Calculated properties

* B2 Fe1 Mn1 [I4₁md]: DFT-r2SCAN epitaxial strain on MgO(001) at the optimal symmetry-conserving lattice match 1.2 %, minimum coincidence cell area A_min on MgO(001) for misfit up to 2% 9 Å², ε_misfit for the best simple lattice match to MgO(001) without symmetry breaking 1.2 %, misfit strain for the best simple lattice match to MgO(001) 1.2 %
* FeB [I41/amd]: DFT-r2SCAN epitaxial strain on MgO(001) at the optimal symmetry-conserving lattice match 1.8 %, minimum coincidence cell area A_min on MgO(001) for misfit up to 2% 9 Å², ε_misfit for the best simple lattice match to MgO(001) without symmetry breaking 1.8 %, misfit strain for the best simple lattice match to MgO(001) 1.8 %